RPBE predicts that ordered Mn3Ge0.5Si0.5 in P4/mmm (remark: not the ground state; doubtful: it includes the strain energy of another functional's geometry) has a formation energy per atom of -0.12 eV/atom.

DFT (r2SCAN) predicts that BiInLuRh2 in I4mm (remark: doubtful: it includes the strain energy of another functional's geometry) has a formation energy per atom of -0.36 eV/atom.

r²SCAN+D4 predicts that AuH2NaO2 in Pm (remark: doubtful: it includes the strain energy of another functional's geometry) has a formation energy per atom of -0.75 eV/atom.

DFT-PBE predicts that As2Cr2K in I4/mmm has a formation energy per atom of -0.24 eV/atom.

DFT (LDA) predicts that PbCaHf2O6 in I-42m (remark: doubtful: it includes the strain energy of another functional's geometry) has a formation energy per atom of -3.24 eV/atom.

DFT-PBEsol predicts that N6Nb4TaZr in C2/m has a formation energy per atom of -1.34 eV/atom.

DFT-PBEsol gives Sn6SbAs3 in R-3m a formation energy per atom of 0.17 eV/atom.

DFT (r2SCAN) gives MoReS2Se2 in P3m1 (remark: doubtful: it includes the strain energy of another functional's geometry) a formation energy per atom of -0.54 eV/atom.